Calculated properties

formula  symmetry  case  theory  remark  result
1T-TiSe2  -  -  r2SCAN  -  density of states within about 0.4 eV of the Fermi level 0.258 states/eV per atom
C  -  ultrathin sheet, bilayer, parallel stacking, C over C  SCAN  doubtful  work function 4.26 eV
Pd4SnPbGe2  Pm  1 + 1 superlattice  LDA  -  energy of formation -0.46 eV/atom
ScGaS3  -  sheet  LDA  doubtful: it includes the strain energy of another functional's geometry  energy of formation -1.37 eV/atom
tetragonal AgPb  P4/mmm, #123  superlattice, 1/1 stacking  PBEsol  -  density 11.42 g/cm³; mean distance to the nearest neighbour 3.100 Å; lattice constant a 3.518 Å; lattice constant c 3.701 Å; mean distance from Pb to its 12 nearest neighbours 3.240 Å; mean distance from Ag to its 12 nearest neighbours 3.240 Å
tetragonal Ba2TaSnO6  P4/mmm, #123  -  r2SCAN  -  volume 14.5 Å³/atom
Co2NiCu  P2/m  -  PBEsol  -  energy of formation 0.10 eV/atom
CoTe2  -  ultrathin sheet  PW91  -  density of states within about 0.2 eV of the Fermi level 0.613 states/eV per atom
hexagonal WMoSe2S2  P-6m2, #187  superlattice, 2/2 stacking  r²SCAN+rVV10  -  bulk modulus 55 GPa
tetragonal Li2SrTaNbO7  P4/mmm, #123  superlattice, 2/2 stacking  PBEsol  -  hole mass (harmonic mean over directions) 1.642 m_e
monoclinic Zr2TaNbC2N2  Pc, #7  superlattice, 2/2 stacking  PBEsol  -  density of states within about 0.4 eV of the Fermi level 0.313 states/eV per atom
trigonal SnGeS2Se2  P3m1, #156  superlattice, 1/1 stacking  PBE+D3(BJ)  -  energy of formation -0.32 eV/atom